First-principles data

| compound | space group | case | theory | remark | no. of unpaired electrons for defect charge +2 | no. of unpaired electrons for defect charge -1 | no. of unpaired electrons for defect charge -2 | W local moment for q = +2 (PAW sphere) [μB] | W local moment for q = -1 (PAW sphere) [μB] |
|---|---|---|---|---|---|---|---|---|---|
| ZnTe | F-43m | W on Zn's site | r²SCAN+rVV10 | the spin is unsure | 2 | 1 | 0.0 | 1.67 | 0.84 |